First-principles data

| Compound | Case | Method | Remark | Result |
|---|---|---|---|---|
| amorphous oxide with a metal composition of In:Ga:Zn = 1:3:2 | O atom (bonded to 2 Ga and 1 Zn; 1.96 Å from the defect) at interstitial H (charge -1; as a hydroxyl; nearest metals Zn at 2.6 Å, Zn at 2.7 Å, Ga at 2.7 Å, In at 2.8 Å and Ga at 2.9 Å) | r2SCAN | such values missed their lab check; a learned potential made the glass; metals trap two of the electrons, and in HSE06 such forms are almost never as stable as charge +1 | C_Q(¹⁷O) 5.20 MHz; asymmetry parameter of the nuclear quadrupole interaction 0.46 |
| amorphous InGaZnO4 | O atom (neighbours Ga at 1.83 Å (which has 4 O), Zn at 1.93 Å (4 O), Zn at 1.98 Å (5 O); 3.64 Å from the defect) at an O vacancy with one H 4.0 Å away (charge -1; as H on metal; the missing O was bonded to 1 In, 1 Ga and 1 Zn; the metals nearest to the vacant site are Ga at 1.4 Å, In at 1.7 Å, Zn at 2.2 Å, Zn at 3.3 Å and In at 3.5 Å) | LAK on r2SCAN geometries | such values missed their lab check; a learned potential made the glass; metals trap two of the electrons, and in HSE06 such forms are almost never as stable as charge +1 | C_Q(¹⁷O) 4.25 MHz; asymmetry parameter of the nuclear quadrupole interaction 0.36 |
| amorphous In-Zn oxide (In:Zn = 1:2) | O atom (bonded to 2 In and 2 Zn; to 2 In and 1 Zn without the defect; 3.38 Å from the defect) at interstitial H (charge -1; as a hydroxyl; nearest metals Zn at 2.5 Å, Zn at 2.6 Å, Zn at 2.7 Å, Zn at 2.8 Å and Zn at 2.9 Å) | r2SCAN | such values missed their lab check; a learned potential made the glass; it may ionize in a larger cell; metals trap two of the electrons, and in HSE06 such forms are almost never as stable as charge +1; includes a lasting rearrangement of the glass | C_Q(¹⁷O) 1.94 MHz; asymmetry parameter of the nuclear quadrupole interaction 0.31 |
| amorphous oxide of In and Zn in the atomic ratio 2:1 | O atom (bonded to 1 In and 2 Zn; to 1 In and 3 Zn without the defect; 3.58 Å from the defect) at interstitial H (charge +1; as a hydroxyl; nearest metals In at 2.6 Å, In at 2.7 Å, In at 3.0 Å, In at 3.1 Å and In at 3.1 Å) | HSE06 on r2SCAN geometries | such values missed their lab check; a learned potential made the glass; includes a lasting rearrangement of the glass | C_Q(¹⁷O) 3.45 MHz |
| amorphous oxide of Ga and Zn in the atomic ratio 1:5 | O atom (bonded to 4 Zn; to 5 Zn without the defect; 3.16 Å from the defect) at an O vacancy (charge +2; the missing O was bonded to 1 Ga and 2 Zn; nearest metals Ga at 2.4 Å, Zn at 2.7 Å, Zn at 2.7 Å, Zn at 2.7 Å and Zn at 2.8 Å) | LAK on r2SCAN geometries | such values missed their lab check; a learned potential made the glass | C_Q(¹⁷O) 4.24 MHz |
| amorphous Ga-Zn oxide (Ga:Zn = 1:2) | O atom (bonded to 2 Ga and 1 Zn; 2.87 Å from the defect) at an O vacancy holding one H (charge -1; as H on metal; the missing O was bonded to 1 Ga and 2 Zn; nearest metals Zn at 1.5 Å, Ga at 1.6 Å, Zn at 1.9 Å, Ga at 3.2 Å and Zn at 3.2 Å) | LAK on r2SCAN geometries | such values missed their lab check; a learned potential made the glass; metals trap two of the electrons, and in HSE06 such forms are almost never as stable as charge +1 | C_Q(¹⁷O) 3.75 MHz |
| amorphous oxide with a metal composition of In:Ga:Zn = 1:4:1 | O atom (bonded to 2 Ga and 1 Zn; 3.43 Å from the defect) at interstitial H (charge -1; as H on metal; nearest metals Zn at 1.7 Å, In at 1.8 Å, Ga at 2.8 Å, Ga at 2.9 Å and Ga at 3.4 Å) | r2SCAN | such values missed their lab check; a learned potential made the glass; usually not the lowest form at this charge | C_Q(¹⁷O) 5.26 MHz; asymmetry parameter of the nuclear quadrupole interaction 0.34 |
| amorphous oxide of Ga and Zn in the atomic ratio 5:1 | O atom (bonded to 3 Ga at 1.88 to 2.01 Å), melt-quench model no. 4, without defects | LAK on r2SCAN geometries | such values missed their lab check; a learned potential made the glass | C_Q(¹⁷O) 5.54 MHz |
| amorphous oxide of In and Ga in the atomic ratio 1:1 | O atom (bonded to 2 In and 2 Ga at 1.90 to 2.20 Å), melt-quench model no. 6, without defects | LAK on r2SCAN geometries | such values missed their lab check; a learned potential made the glass; the sign means little, as η is near 1 | C_Q(¹⁷O) 1.53 MHz |
| amorphous oxide of Ga and Zn in the atomic ratio 2:1 | O atom (bonded to 3 Ga and 1 Zn; to 2 Ga and 1 Zn without the defect; 3.62 Å from the defect) at interstitial H (charge -1; as a hydroxyl; nearest metals Ga at 2.5 Å, Zn at 2.5 Å, Ga at 2.5 Å, Ga at 2.7 Å and Ga at 2.8 Å) | LAK on r2SCAN geometries | such values missed their lab check; a learned potential made the glass; metals trap two of the electrons; the sign means little, as η is near 1 | C_Q(¹⁷O) 3.70 MHz |
| amorphous oxide of In and Ga in the atomic ratio 2:1 | O atom (bonded to 4 In; 3.20 Å from the defect) at interstitial H (charge -1; as a hydroxyl; nearest metals In at 2.5 Å, Ga at 2.6 Å, In at 2.6 Å, In at 2.7 Å and In at 3.3 Å) | HSE06 on r2SCAN geometries | such values missed their lab check; a learned potential made the glass; metals trap two of the electrons, and in HSE06 such forms are almost never as stable as charge +1 | C_Q(¹⁷O) 4.56 MHz |
| amorphous oxide with a metal composition of In:Ga:Zn = 5:1:6 | O atom (bonded to 2 In and 2 Zn at 1.93 to 2.19 Å), melt-quench model no. 6, without defects | LAK on r2SCAN geometries | such values missed their lab check; a learned potential made the glass | C_Q(¹⁷O) 1.41 MHz |
| amorphous In-Zn oxide (In:Zn = 5:1) | O atom (bonded to 4 In and 1 Zn at 2.05 to 2.37 Å), defect-free, quenched sample 4 | r2SCAN with semicore states | such values missed their lab check; a learned potential made the glass; the sign means little, as η is near 1 | C_Q(¹⁷O) -1.76 MHz |
| amorphous oxide with a metal composition of In:Ga:Zn = 3:2:1 | O atom (bonded to 2 Ga and 1 Zn; 3.06 Å from the defect) at an O vacancy (charge +2; the missing O was bonded to 2 In, 1 Ga and 1 Zn; nearest metals In at 2.5 Å, Zn at 2.5 Å, In at 2.6 Å, Ga at 3.1 Å and Ga at 3.1 Å) | LAK on r2SCAN geometries | such values missed their lab check; a learned potential made the glass | C_Q(¹⁷O) 5.16 MHz |
| amorphous oxide with a metal composition of In:Ga:Zn = 1:3:6 | O atom (bonded to 2 Ga and 1 Zn at 1.84 to 1.93 Å), melt-quench model no. 7, without defects | LAK on r2SCAN geometries | such values missed their lab check; a learned potential made the glass | C_Q(¹⁷O) 5.58 MHz |
| In₂O₃ in the amorphous phase | O atom (bonded to 4 In; 2.87 Å from the defect) at an O vacancy holding one H (charge +1; as H on metal; the missing O was bonded to 4 In; nearest metals In at 1.9 Å, In at 2.2 Å, In at 2.2 Å, In at 2.7 Å and In at 3.4 Å) | HSE06 on r2SCAN geometries | such values missed their lab check; a learned potential made the glass; the sign means little, as η is near 1 | C_Q(¹⁷O) -2.00 MHz |